compound; case; functional; remark; result
amorphous SiO2 (4.1 OH/nm²); etch step (*O)3SiF + HF(g) → (*O)2SiF2 + *OH (HF breaking the Si-O back bond), starting geometry around one Si atom: Si-F bond of 1.58 Å, Si-O bonds of 1.60, 1.61 and 1.63 Å, in a cell of 1.45 nm²; transition-state theory on HSE06-D3(BJ)//r2SCAN+rVV10; "r2SCAN+rVV10 missed its lab check on barriers; one patch of a glass that a learned potential made; one site of one small amorphous model; the reference surface relaxed to a lower form; the surface is metastable, as it has a lower form"; "base-10 logarithm of the forward rate constant in s⁻¹ at 25 °C, with the adsorbed state as the initial state -10.4; base-10 logarithm of the forward rate constant in s⁻¹ at 250 °C, with the adsorbed state as the initial state -0.5; base-10 logarithm of the forward rate constant in s⁻¹ at 600 °C, with the adsorbed state as the initial state 4.8"
clean (111) surface of silicon in its 2×2 adatom reconstruction; "reaction PCl3(g) → PCl2* + Cl* (dissociative adsorption; PCl2 goes to the Si adatom and Cl to the Si rest atom) at an adatom and the nearest rest atom (bare Si and bare Si), 1.54 nm² simulation cell"; transition-state theory on HSE06-D3(BJ)//r2SCAN+rVV10; r2SCAN+rVV10 missed its lab check on barriers; "base-10 logarithm of the rate constant (s⁻¹) at 800 °C, with the adsorbed state as the initial state 10.3; base-10 logarithm of the rate constant (s⁻¹) at 1000 °C, with the adsorbed state as the initial state 10.5"
clean (111) surface of germanium in its 2×2 adatom reconstruction; "reaction Ga(C2H5)3(g) → Ga(C2H5)2* + C2H5* (dissociative adsorption; Ga(C2H5)2 goes to the Ge rest atom and C2H5 to the Ge adatom) at an adatom and the nearest rest atom (bare Ge and bare Ge), 1.66 nm² simulation cell"; transition-state theory on rev-vdW-DF2//r2SCAN+rVV10; r2SCAN+rVV10 missed its lab check on barriers; "base-10 logarithm of the rate constant (s⁻¹) at 300 °C, with the adsorbed state as the initial state 8.6; base-10 logarithm of the rate constant (s⁻¹) at 400 °C, with the adsorbed state as the initial state 9.2; base-10 logarithm of the rate constant (s⁻¹) at 500 °C, with the adsorbed state as the initial state 9.7"
bare wurtzite ZnO(10-10); ligand transfer O* + POCl3 → O-POCl2* + Cl*, which hands Cl to a top Zn atom (originally bonded to 3 O), 1.34 nm² cell; transition-state theory on ωB97M-V//r2SCAN+rVV10; not checked against measurements; "base-10 logarithm of the forward rate constant in s⁻¹ at 150 °C, with the adsorbed state as the initial state 9.7; base-10 logarithm of the forward rate constant in s⁻¹ at 250 °C, with the adsorbed state as the initial state 10.2; base-10 logarithm of the forward rate constant in s⁻¹ at 350 °C, with the adsorbed state as the initial state 10.4"
Ge(001)-(2×1):H surface, apart from the reacting sites; reaction CH3* + H* → CH4(g) (recombinative desorption) at neighbouring atoms of two dimers in one row (Ge-CH3 and Sn-H), 2.56 nm² simulation cell; transition-state theory on HSE06-D3(BJ)//r2SCAN+rVV10; r2SCAN+rVV10 missed its lab check on barriers; "log₁₀ of the first-order rate constant for barrier crossing at 300 °C, in s⁻¹ -7.1; log₁₀ of the first-order rate constant for barrier crossing at 400 °C, in s⁻¹ -4.1; log₁₀ of the first-order rate constant for barrier crossing at 500 °C, in s⁻¹ -1.9"
a-Si2N2O (1.7 NH2 nm⁻², 3.4 OH nm⁻², 3.4 NH nm⁻²); etch step (*NH)2(*O)SiF + HF(g) + H2O(g) → (*NH)2SiF2 + *OH + H2O(g) (HF breaking the Si-O back bond, with H2O as the proton's relay), 1.18 nm² cell, at the silicon atom that initially has bonds of 1.59 Å to fluorine, 1.64 Å to oxygen and 1.69 and 1.71 Å to nitrogen and loses the 1.64 Å bond; transition-state theory on RPBE//r2SCAN+rVV10; "r2SCAN+rVV10 missed its lab check on barriers; a lower path may exist; a proton is already shared or passed in the adsorbed state; its edge-sharing tetrahedra may be unusually reactive; one patch of a glass that a learned potential made; one site of one small amorphous model; the surface is metastable, as it has a lower form"; "log10 of the forward rate constant (s⁻¹) at 25 °C, starting from the adsorbed reactant -31.6; log10 of the forward rate constant (s⁻¹) at 250 °C, starting from the adsorbed reactant -12.9; log10 of the forward rate constant (s⁻¹) at 600 °C, starting from the adsorbed reactant -2.9"
otherwise clean GaSb(110) surface; "reaction Ga(C2H5)2* → GaC2H5* + H* + C2H4(g) (β-hydride elimination; the group's β H atom goes to a surface Ga atom that is three or more bonds from its site) at two bonded surface atoms (Ga-H and Sb-Ga(C2H5)2), 1.58 nm² simulation cell"; transition-state theory on rev-vdW-DF2//r2SCAN+rVV10; "not checked against measurements; the products lie above the transition state"; "log₁₀ of the first-order rate constant for barrier crossing at 400 °C, in s⁻¹ 4.1; log₁₀ of the first-order rate constant for barrier crossing at 550 °C, in s⁻¹ 5.7; log₁₀ of the first-order rate constant for barrier crossing at 700 °C, in s⁻¹ 6.8"
Ru(10-10) with 1.1 Cl per nm² on its terrace; etch step *RuCl2 + *Cl → RuCl3(g) (the Ru is an adatom, and takes Cl from the terrace), 0.92 nm² cell; transition-state theory on rev-vdW-DF2//r2SCAN+rVV10; "not checked against measurements; its electronic state is in doubt; r2SCAN+rVV10's magnetism here may be an artefact; the products lie above the transition state"; "log10 of the barrier-crossing rate constant in s⁻¹ at 25 °C 4.8; log10 of the barrier-crossing rate constant in s⁻¹ at 250 °C 8.2; log10 of the barrier-crossing rate constant in s⁻¹ at 600 °C 10.0"